According to r2SCAN, SrCdSi (space group P63/mmc, #194) has a density of states at the Fermi level of 0.070 per eV per atom.

At the r2SCAN level, CrV3Se6 (space group R3, #146) shows a density of states at the Fermi level of 0.69 per eV per atom.

According to r2SCAN, La2Ni2Al (space group Cmmm, #65) has a density of states at the Fermi level of 0.63 per eV per atom.

According to r2SCAN, Mg3Ir2Al7 (space group C2/c) has a density of states at the Fermi level of 0.32 per eV per atom.

At the r2SCAN+rVV10 level, Ba4Bi2N (space group I4/mmm, #139) shows a density of states at the Fermi level of 0.45 per eV per atom.

At the r2SCAN level, Sc5HfCo6 (space group Cmmm, #65) shows a density of states at the Fermi level of 0.36 per eV per atom.

According to r2SCAN, CaSc2Cu4Si4 (space group Immm) has a density of states at the Fermi level of 0.28 per eV per atom.

According to r2SCAN, K2Tl(CO3)2 (space group C2/m, #12) has a density of states at the Fermi level of 0.085 per eV per atom.